FeCoSn4 (#97) by WC (remark: doubtful: it includes the strain energy of another functional's geometry) → enthalpy of mixing ΔH_mix from the I4/mcm end members FeSn2 and CoSn2 32.34 meV per atom